Calculated properties

Within r2SCAN+rVV10, the Ag interstitial (Ag_{i}) in molybdenite (moly disulfide) (space group P6_3/mmc) is found to have a shortest Ag–S separation, defect charge +1 of 2.52 Å.
The reaction F* + H* → HF (ligand's removal by adsorbed hydrogen; following HF → F* + H*) on clean rhodium (111) surface (cell cross-section 0.99 nm² parallel to the surface) was studied in r2SCAN+rVV10 (remark: r2SCAN+rVV10's magnetism here may be an artefact), where its zero-point vibrational energy correction to the barrier height equals -0.07 eV and its change in zero-point energy on reaction to the separated products equals 0.05 eV.
The etch step (*Si)SiHF2 → *SiH + SiF2(g) (SiF2 leaving) on mono-H-terminated Si(111), one H per top-layer Si (simulation cell with a 1.15 nm² cross-section parallel to the surface) was studied in RPBE//r2SCAN+rVV10 (remark: not checked against measurements), where its reaction energy with the adsorbed products as the final state equals 1.27 eV.
Within r2SCAN+rVV10, EtCOOH adsorbed on bare W(110) (adsorbed without dissociation, 0.88/nm²) is found to have an E_def(surface) of 0.25 eV, an E_def(adsorbate) of 4.03 eV, an interaction energy between the deformed adsorbate and the deformed surface of -6.47 eV and a nonlocal dispersion component of E_ads of -0.51 eV.
Ti(CH2)(CH3)* → Ti(CH3)* + CH2* on the Si-terminated TiSi(210) surface (b < c < a) was studied in RPBE//rev-vdW-DF2 (remark: this method puts whole depositions too far uphill), where its ΔE of reaction with adsorbates at infinite separation equals 0.40 eV.
Within HSE06 on r2SCAN geometries, an O atom (bonded to 2 In and 2 Zn; 3.78 Å from the defect) at interstitial H (charge +1; as a hydroxyl; nearest metals Ga at 2.4 Å, Zn at 2.4 Å, In at 3.1 Å, Ga at 3.3 Å and Ga at 3.3 Å) in a-InGaZnO4 at a low density of 5.24 g/cm³ (remark: such values missed their lab check; a learned potential made the glass) is found to have an electric quadrupole coupling constant C_Q of the O-17 nucleus of 2.57 MHz.
the gas-phase reaction Zn(OEt)2 + HF → ZnF(OEt) + EtOH was studied in r2SCAN-D4//PBE0-D3(BJ) (remark: not checked against measurements), where its enthalpy of reaction at 298 K equals -31.7 kJ/mol.
Within LAK on r2SCAN geometries, R3m InGaZnO4 with Nb substituted for 6.25% of the Ga atoms (7.7×10²⁰ cm⁻³) (crystal with separate Ga and Zn layers, neutral dopants in a periodic supercell, undoped r2SCAN lattice parameters, Cs site symmetry, without SOC) (remark: the same calculation in HSE06 missed its lab check; another form is close in energy, and other methods may prefer it) is found to have an electron optical mass parallel to c for the rigid-band host at equal carrier concentration of 0.400 m_0 and an optical effective mass normal to c of the undoped host at the same electron density in the rigid-band approximation of 0.391 m_0.
Within DFT (r2SCAN), Cl diffusing interstitially in IrAl (space group Pm-3m) (remark: not checked against measurements; the real crystal is probably full of vacancies, unlike this ideal one; the small cell strains the interstitial, raising its energy; the small cell strains the saddle, raising its energy) is found to have a migration energy for three-dimensional diffusion excluding zero-point energy of 0.63 eV and an activation barrier for 3D migration including zero-point vibrational energy of 0.61 eV.
Within r2SCAN+rVV10, the Ni monomer on monolayer WSe2 (remark: this method missed its lab check on metal adatoms) is found to have an adatom adsorption energy E_ads (gas-phase atom as zero, negative if bound) of -2.591 eV.
Within detailed balance with unit sticking on rev-vdW-DF2, Rh(CH2CHCH2)3 adsorbed on Si-terminated MnP-type RhSi(011) (axes b < a < c) (remark: this method missed its lab check on binding energies) is found to have a log10 of the rate constant for desorption in s⁻¹ at 200 °C of 4.7, a log10 of the rate constant for desorption in s⁻¹ at 300 °C of 7.0 and a log10 of the rate constant for desorption in s⁻¹ at 400 °C of 8.6.
Within DFT (r2SCAN), an O atom (bonded to 3 In; 3.82 Å from the defect) at interstitial H (charge -1; as a hydroxyl; nearest metals In at 2.4 Å, In at 2.4 Å, In at 2.5 Å, In at 2.9 Å and Ga at 3.0 Å) in amorphous InGaZnO_x (In/Ga/Zn molar ratio 4/1/1) (remark: not checked against measurements; a learned potential made the glass; metals trap two of the electrons, and in HSE06 such forms are almost never as stable as charge +1; includes a lasting rearrangement of the glass; without the cell's charged background, about 0.2 eV higher per unit of positive charge; with the core hole its sign may differ) is found to have an initial-state O 1s core-level binding energy shift relative to the O average in the defect-free film of 0.10 eV and an O 1s binding energy shift without final-state effects, relative to the same atom in the absence of the defect of 0.04 eV.
a regular In–O bond near the a-SiO2/a-InGaZnO4 interface (model 2) (0.2 Å into the amorphous SiO2 from interface 2, total charge 0, reaction: In-O + H2O → In-OH + H-O) was studied in hybrid DFT (HSE06) (remark: one path at one site in one model; the bonds that change differ from those named; not checked against measurements), where its transition-state energy, ETS, with the bare neutral site and H2O in the gas phase as the energy zero equals 0.95 eV and its final-state energy on the reaction path, measured from the unreacted neutral site and isolated H2O equals 0.45 eV.
adsorbed HCOOH on TMS-capped α-cristobalite SiO2(101), 2.4 O-TMS/nm² and 2.4 OH/nm² (adsorbed without dissociation, 0.61/nm²) was studied in r2SCAN+rVV10 (remark: distant slab atoms move, so it may depend on the cell's size; one of several forms of this termination; at best metastable, as a reacted form is lower in r2SCAN+rVV10), where its E_def(surface) equals 0.17 eV, its E_def(adsorbate) equals 0.04 eV, its interaction energy between the deformed adsorbate and the deformed surface equals -0.99 eV, its nonlocal dispersion component of E_ads equals -0.24 eV, its ΔE_ZPE on adsorption equals 0.04 eV and its highest harmonic vibrational frequency of the adsorbate equals 3172 1/cm.
the gas-phase reaction Ti(NH2)(NMe2)3 → Ti(NMe2)3 + NH2 was studied in a collision-limit estimate on PBE0-D3(BJ) (remark: not checked against measurements), where its upper bound on log10(k∞/s⁻¹) at 200 °C equals -22.4, its upper bound on log10(k∞/s⁻¹) at 300 °C equals -15.5 and its upper bound on log10(k∞/s⁻¹) at 400 °C equals -10.6.
HF* + * → F* + H* on Al/Ni-terminated NiAl(110), with * a surface site was studied in harmonic transition-state theory on optB88-vdW//rev-vdW-DF2 (remark: the same calculation in rev-vdW-DF2 missed its lab check on barriers), where its log10 of the forward rate coefficient in s⁻¹ at 200 °C equals 11.9, its log10 of the forward rate coefficient in s⁻¹ at 300 °C equals 11.9, its log10 of the forward rate coefficient in s⁻¹ at 400 °C equals 11.8, its log₁₀(k_−1/s⁻¹), reverse step, per site with θ = 1 for each reacting adsorbate, T = 300 °C equals 2.3 and its log₁₀ of the surface reaction probability per collision from the gas phase at 300 °C equals -0.3.
C2H6 on the Si-terminated IrSi(011) surface (axes b < a < c) was studied in r2SCAN+rVV10//rev-vdW-DF2 (remark: the same calculation in rev-vdW-DF2 missed its lab check), where its adsorption energy ΔE_ads (exothermic negative) equals -0.30 eV and its formation energy referenced to gas-phase CH4 and H2 equals 0.50 eV.
The band of the O-H stretch of OH bonded to two Al (the 2nd highest in wavenumber of 3 such; one mode per cell) on a-Al2O3 surface at a coverage of 7.2 OH/nm² (cell covering 1.1 square nanometres) was studied in r2SCAN+rVV10 (remark: one small patch, and a learned potential made the glass), where its mean bond distance of the stretching bonds equals 0.966 Å and its Cartesian force constant of the bonded pair projected onto the bond axis equals 47.2 eV/Å².
The reaction SiCl4 → SiCl3* + Cl* (dissociative adsorption) on clean ruthenium (0001) surface (cell cross-section 1.01 nm² parallel to the surface) was studied in RPBE//r2SCAN+rVV10 (remark: r2SCAN+rVV10 missed its lab check on barriers; other bonds change too), where its ΔE‡_rev equals 2.37 eV.
the reaction TiI* → Ti* + I* on Si/Ti-terminated C54-TiSi2(131) (axes a < b < c) was studied in harmonic transition-state theory on RPBE//rev-vdW-DF2, where its log10 of the forward rate coefficient in s⁻¹ at 200 °C equals 4.8, its log10 of the forward rate coefficient in s⁻¹ at 300 °C equals 6.1, its log10 of the forward rate coefficient in s⁻¹ at 400 °C equals 7.0 and its log₁₀(k_−1/s⁻¹), reverse step, per site with θ = 1 for each reacting adsorbate, T = 300 °C equals 12.3.
interstitial oxygen in the (112)[1-10] symmetrical tilt boundary of θ-phase CuAl2 (solute coverage of 1.21 nm⁻²) was studied in DFT (r2SCAN) (remark: not checked against measurements; may include another fault beside the boundary; a lower structure may exist), where its segregation energy from the same sort of site in bulk CuAl2 (negative if bound) at the most stable site equals -0.20 eV.
Within scalar-relativistic ωB97M-V, an isolated neutral C–N atom pair (energy: CM frame, scattering: classical, potential: repulsive part, state: lowest found) (remark: not checked against measurements) is found to have a MTCS at 100 eV of 1.13 Å², a MTCS at 300 eV of 0.580 Å², a MTCS at 1000 eV of 0.204 Å² and a MTCS at 3000 eV of 0.0664 Å².
Within DD-RSH-CAM, substitutional Sn on the S site (SnS) in 2H-tungsten(IV) sulfide (space group P6_3/mmc) (remark: a charge may not be stable) is found to have a most positive stable charge state of 1 e.
Within DFT (r2SCAN), interstitial F in amorphous In-Ga-Zn oxide (In:Ga:Zn = 4:2:3) (at a site where it rests at charge -1 as a fluoride ion, with F bonded to Zn at 2.04 Å, In at 2.13 Å, Fermi level at the conduction band minimum, against ½F2) (remark: a learned potential made the glass; not checked against measurements; one site in one model) is found to have a ΔEf (charge -1) of -2.98 eV.